Calculated properties

With r²SCAN shifted to the HSE06 gap + spin-orbit coupling, we obtain for Rb₂YBiTe₄ (P2/m) a refractive index at 589 nm (nearly perpendicular to the ab plane) of 3.18, a refractive index at 589 nm (along b) of 3.92 and a refractive index at 589 nm (at 7° from a) of 4.15.

Calculations on AcZnSbO₅ (C2/c) with r²SCAN shifted to the HSE06 gap yield a refractive index at 589 nm (at 29° from c) of 1.91, a refractive index at 589 nm (at 49° from a) of 1.96 and a refractive index at 589 nm (along b) of 1.97.

With r²SCAN shifted to the HSE06 gap + spin-orbit coupling, we obtain for PbAl₂GeO₆ (C2/c) a refractive index at 589 nm (nearly perpendicular to the bc plane) of 1.84, a refractive index at 589 nm (along b) of 1.85 and a refractive index at 589 nm (at 9° from c) of 1.92.

Calculations on TlCa2BiCl8 (P2/m) with r²SCAN+rVV10 shifted to the HSE06 gap yield a refractive index at 589 nm (nearly perpendicular to the ab plane) of 1.92, a refractive index at 589 nm (at 6° from a) of 1.93 and a refractive index at 589 nm (along b) of 1.94.

With r²SCAN shifted to the HSE06 gap, we obtain for Ca₂AlGeP (P2₁/m) a refractive index at 589 nm (along b) of 3.97, a refractive index at 589 nm (at 40° from c) of 4.07 and a refractive index at 589 nm (at 44° from a) of 4.18.

With r²SCAN+rVV10 shifted to the HSE06 gap, we obtain for C₂₂H₁₆N₂O₁₄ (P1̄) a refractive index at 589 nm (at 38° from a) of 1.59, a refractive index at 589 nm (at 48° from b) of 1.92 and a refractive index at 589 nm (at 12° from c) of 2.09.

Calculations on CoInTeO6 (P312) with r²SCAN+U shifted to the HSE06 gap yield a refractive index at 589 nm (across c) of 2.20 and a refractive index at 589 nm (along c) of 2.05.

With r²SCAN+U+rVV10 shifted to the HSE06 gap, we obtain for C₄H₈O₈V (Aea2) a refractive index at 589 nm (along a) of 1.53, a refractive index at 589 nm (along b) of 1.60 and a refractive index at 589 nm (along c) of 1.76.

Calculations on Bi₂MgPtO₆ (P2₁/c) with r²SCAN shifted to the HSE06 gap yield a refractive index at 589 nm (along b) of 2.54, a refractive index at 589 nm (perpendicular to the ab plane) of 2.55 and a refractive index at 589 nm (along a) of 2.73.

Calculations on BaFe₂Cl₈ (C2/c) with r²SCAN+U+rVV10 shifted to the HSE06 gap yield a refractive index at 589 nm (at 55° from a) of 1.80, a refractive index at 589 nm (at 12° from c) of 1.83 and a refractive index at 589 nm (along b) of 1.84.

Calculations on Li₅BiO₅ (C2/m) with r²SCAN shifted to the HSE06 gap yield a refractive index at 589 nm (along b) of 1.91, a refractive index at 589 nm (along a) of 1.91 and a refractive index at 589 nm (perpendicular to the ab plane) of 1.93.

Calculations on YbCd₄O(BO₃)₃ (Cm) with r²SCAN shifted to the HSE06 gap yield a refractive index at 589 nm (at 12° from c) of 1.77, a refractive index at 589 nm (along b) of 1.78 and a refractive index at 589 nm (at 22° from a) of 1.81.